Computed values

According to PBE+D3(BJ), ordered BiTeCl₀.₅I₀.₅ (P3m1, no. 156) has a calculated band gap of 1.0 eV.
At the rev-vdW-DF2 level, ordered W₀.₅Mo₀.₅Te₂ (P-3m1, no. 164) (+1.5% (0001) biaxial strain, out-of-plane dimension fixed) shows a calculated band gap of 0.7 eV.
At the DFT (PBEsol) level, FeCoPd₂ (Pmmm, no. 47) shows a calculated band gap of 0.0 eV.
According to GW (G₀W₀@PBE), BaTiO₃ (Amm2, no. 38) (under uniaxial strain of +2% in the [010] direction) has a calculated band gap of 4.3 eV. Measurements on BaTiO3 (P4mm) find a band gap of 3.3 eV (n-type).